the aqueous oxidation of the Ge-H bond of GeH3-H by H2O2 with HCl, 3 further explicit waters, etchant at 1 mol/L, its parts already together, one-step oxidation / ωB97M-V/SMD//B3LYP-D4 (remark: this method missed its lab check; probably too high, as this functional overestimates saddles with a long O-O bond) / electronic energy of the transition state relative to the separated reactants (Ge-O forms, H-O forms, Ge-H breaks and O-O breaks) 101.5 kJ/mol
reaction of aqueous OH⁻ with Si(SiH3)3-Br (a cluster model of Si after halogen etching) that breaks the Si-Br bond, microsolvated by 6 additional H2O, c(etchant) = 1 mol/L, direct path without an adduct / ωB97M-V/SMD//B3LYP-D4 (remark: this method missed its lab check; no saddle was found, so a constrained structure stands in for it) / electronic energy of the transition state relative to the separated reactants (Si-O forms, Si-Br breaks and 2 H transfers) -24.0 kJ/mol